DFT results

[LDA] Br₂Pb₂S (space group R-3m, #166) (remark: without LO-TO splitting): highest-frequency Γ mode without LO–TO splitting = 221 1/cm
[PBEsol] AuInSn (space group F-43m, #216) (remark: without LO-TO splitting): highest-frequency Γ mode without LO–TO splitting = 115 1/cm
[r²SCAN] NaO2F2 (space group C2/m) (remark: without LO-TO splitting): highest-frequency Γ mode without LO–TO splitting = 1703 1/cm
[LDA] AlHf₂ (space group I4/mmm, #139) (remark: without LO-TO splitting): highest-frequency Γ mode without LO–TO splitting = 280 1/cm
[r²SCAN] Al₂MgSe₄ (space group I-4, #82) (remark: without LO-TO splitting): highest-frequency Γ mode without LO–TO splitting = 376 1/cm
[MACE-MPA-0 (machine-learned potential)] F₆PbRe (space group R-3, #148) (remark: without LO-TO splitting): highest-frequency Γ mode without LO–TO splitting = 578 1/cm
[r²SCAN] GeO₇Sc₂Si (space group Cm, #8), -2.25% equibiaxial strain in (001), other strain components zero (remark: without LO-TO splitting): highest-frequency Γ mode without LO–TO splitting = 1128 1/cm
[r²SCAN] AgF₄Sb (space group P4/mmm, #123) (remark: without LO-TO splitting): highest-frequency Γ mode without LO–TO splitting = 373 1/cm
[PBEsol] B₂NP (space group P-4m2, #115), external pressure of 2 GPa (remark: without LO-TO splitting): highest-frequency Γ mode without LO–TO splitting = 918 1/cm
[r²SCAN] Mo₃Ta (space group Immm, #71), [010], [001] shear strain component = +3% (remark: without LO-TO splitting): highest-frequency Γ mode without LO–TO splitting = 265 1/cm
[GFN1-xTB (tight binding)] Rh₇Sn (space group Fm-3m, #225) (remark: without LO-TO splitting): highest-frequency Γ mode without LO–TO splitting = 248 1/cm
[PBEsol] CsInZrF6 (space group C2) (remark: without LO-TO splitting): highest-frequency Γ mode without LO–TO splitting = 554 1/cm
[PET-OMAD-S (machine-learned potential)] Ba₃BiO (space group Pm-3m, #221) (remark: without LO-TO splitting): highest-frequency Γ mode without LO–TO splitting = 195 1/cm
[PBEsol] TaTiSiC3 (space group P3m1) (remark: without LO-TO splitting): highest-frequency Γ mode without LO–TO splitting = 719 1/cm
[PBEsol] ordered Ga₀.₂₅In₀.₇₅As (space group P-3m1, #164), [1-100], [0001] shear strain component = +4.5% (remark: without LO-TO splitting): highest-frequency Γ mode without LO–TO splitting = 165 1/cm
[rVV10] Nb₂PdS₄Se₂ (space group C2/m, #12), ε_[010] = -1%, uniaxial (remark: without LO-TO splitting): highest-frequency Γ mode without LO–TO splitting = 360 1/cm
[r²SCAN] Na4AuIBrCl (space group P2/m), -0.8% uniaxial strain along [001] (remark: without LO-TO splitting): highest-frequency Γ mode without LO–TO splitting = 198 1/cm
[r²SCAN] SeSr₆Te₅ (space group C2/m, #12) (remark: without LO-TO splitting): highest-frequency Γ mode without LO–TO splitting = 152 1/cm
[SOGGA] kesterite Ag₂SnTe₄Zn (remark: without LO-TO splitting): highest-frequency Γ mode without LO–TO splitting = 181 1/cm
[EAM (force field)] MoTaW₂ (space group Immm, #71), external pressure of 8 GPa (remark: without LO-TO splitting): highest-frequency Γ mode without LO–TO splitting = 251 1/cm
[SevenNet-l3i5 (machine-learned potential)] ordered CdS₀.₈Se₀.₂ (space group R3m, #160) (remark: without LO-TO splitting): highest-frequency Γ mode without LO–TO splitting = 270 1/cm
[r²SCAN] C₄SiV₂W (space group P3m1, #156) (remark: without LO-TO splitting): highest-frequency Γ mode without LO–TO splitting = 762 1/cm
[PBEsol] B₇Bi₃P₂Sb₂ (space group R3m, #160), external pressure of 2.5 GPa (remark: without LO-TO splitting): highest-frequency Γ mode without LO–TO splitting = 763 1/cm
[PET-OMat-S (machine-learned potential)] Au₂SbSn (space group R-3m, #166) (remark: doubtful: it relaxed to a cell whose proportions differ from the given one's by over 8%; without LO-TO splitting): highest-frequency Γ mode without LO–TO splitting = 120 1/cm